rSCAN gives orthorhombic SnSi2 (Imma, No. 74) (under 3 GPa) a DOS within ~0.2 eV of EF of 0.115 states/eV per atom.
PBE+D3(BJ) predicts that trigonal hafnium ditelluride (P-3m1, No. 164) (-4.5% axial strain along [1-100] at fixed cross-section) has a DOS within ~0.2 eV of EF of 0.325 states/eV per atom, a Fermi velocity averaged over the Fermi surface of 5.774 10⁵ m/s, an energy relative to the unstrained structure of 15.60 meV/atom and a uniaxial stress (tension positive) of -4.036 GPa.
WC gives gamma-CuTi (P4/nmm, No. 129) (+0.5% (100) biaxial strain) a DOS(EF) of 0.622 states/eV per atom and a Fermi velocity averaged over the Fermi surface of 3.921 10⁵ m/s.
PBE+D3(BJ) gives gray selenium (Se) a crystal density of 5.367 g/cm3, a mean nearest-neighbour (NN) spacing of 2.445 angstrom, a lattice constant a of 4.060 angstrom, a lattice parameter c of 5.135 angstrom and a smallest separation between any selenium atom and another atom of 2.445 angstrom. Experiment gives Se (P3221) a density of 4.79 g/cm³ (metallic, 298 K) and a = 4.366, c = 4.959 Å (grey hexagonal).
GGA-PBE gives Mg2Cd2SeTe3 (R3m) an enthalpy of formation of -0.7 eV atom⁻¹.
HSE predicts that triclinic H12CuGeN2O6 (P-1, No. 2) has a largest atomic spin magnetic moment of 0.707 Bohr magnetons.
MS2 predicts that a sheet of PtSSe (+2% biaxial strain in its plane) (remark: doubtful) has an E_vac − E_VBM of 6.5 eV.
GGA-PBEsol gives a nanosheet of FeMnBr4 a lattice constant a of 3.713 angstrom, a unit-cell edge length b of 6.477 angstrom, a mean nearest-neighbour (NN) spacing of 2.601 angstrom and a thickness t measured between outermost atomic centres of 3.002 angstrom.
r²SCAN predicts that orthorhombic Zr2CN (Pmmn, No. 59) has a crystal density of 6.888 g/cm3, a mean nearest-neighbour (NN) spacing of 2.307 angstrom, a lattice constant a of 3.264 angstrom, a unit-cell edge length b of 5.447 angstrom and a lattice parameter c of 11.31 angstrom.
GGA-PBEsol gives cubic tantalum monoxide (Pm-3m, No. 221) a calculated E_gap of 0.0 eV.
PBE+U gives orthorhombic NbVO4 (Cmmm, No. 65) (ferromagnetic (001) planes stacked antiferromagnetically) a magnetization M of 0.0 μB per atom.
GGA-PBEsol gives Ge3N4 (P31c) (+3% biaxial strain in the (11-20) plane) an average of the two in-plane principal stresses (tension taken as positive) of 9.469 GPa.
r²SCAN predicts that a sheet of SnSTe has a DOS within ~0.2 eV of EF of 0.196 states/eV per atom.
GGA-PBE predicts that GeSi2O6 (C222) (+2.25% biaxial strain in the (001) plane) has an atomic volume of 15 Å3/atom.
GGA-PBE predicts that cubic strontium hafnate (Pm-3m, No. 221) has a calculated E_gap of 3.8 eV. When SrHfO3 (Pm-3m) is measured, the band gap is 6.1 eV (cubic perovskite).
MACE-MPA-0 (machine-learned potential) predicts that GaSiGe2 (P-1) has a total energy with respect to the P2-ordered phase of -14.12 meV/atom.
MACE-MPA-0 (machine-learned potential) predicts that rhombohedral PdRuSi4 (R-3m, No. 166) (+0.5% (0001) biaxial strain) (remark: doubtful: it relaxed to a cell whose proportions differ from the given one's by over 8%) has an energy relative to the unstrained structure of 0.351 meV/atom and an average of the two in-plane principal stresses (tension taken as positive) of 0.748 GPa.
DFT-LDA predicts that stishovite (SiO2) (P42/mnm) (remark: doubtful: it includes the strain energy of another functional's geometry) has an enthalpy of formation of -3.1 eV atom⁻¹. Experiment gives it a formation enthalpy of -874.4 kJ/mol, or -3.0207 eV/atom (stishovite, 298 K).
HSE gives rhombohedral strontium zirconate (R3m, No. 160) a calculated E_gap of 5.1 eV.
GGA-PBE gives orthorhombic ordered Zr0.5Ti0.5S2 (P21212, No. 18) an atomic volume of 21 Å3/atom.
PET-OMat-S (machine-learned potential) gives CuAu-ordered Ga2AsSb (P-4m2) (on the lattice of Ga2PSb) a B0 of 68 GPa.
PBE+D3(BJ) predicts that monoclinic niobium ditelluride (C2/m, No. 12) (under 6 GPa) has a DOS(EF) of 0.388 states/eV per atom.
r²SCAN gives cubic PbRb2ClF6 (Fm-3m, No. 225) an atomic volume of 22 Å3/atom.
GGA-PBE gives monoclinic PbSiGe2 (Cm, No. 8) a mean bond length between the Pb site and its 4 nearest neighbours of 2.729 angstrom.